{"compound": "Cs4TeS5", "space_group": "Cm, #8", "method": "HSE", "calculated band gap [eV]": 2.3}
{"compound": "Li2GaAlO4", "space_group": "P2_1, #4", "method": "r2SCAN+rVV10", "binding energy of the lowest exciton with the ions' screening [eV]": 0.2931, "radius of the lowest exciton with the ions' screening [Å]": 4.7, "share by which the ions weaken the lowest exciton's binding [%]": 49, "phonon energy under which nine tenths of the ions' screening lies [meV]": 109}
{"compound": "Lu2IrSiTe", "space_group": "R3m, #160", "method": "r²SCAN", "root-mean-square Fermi velocity [10⁵ m/s]": 5.29, "ratio of the middle to the lowest plasma frequency": 6.0}
{"compound": "NbWB2", "space_group": "Amm2", "method": "PBEsol, fully quasi-harmonic", "mean linear thermal expansion at 300 K in the full quasi-harmonic approximation by PBEsol [10⁻⁶/K]": 5.3}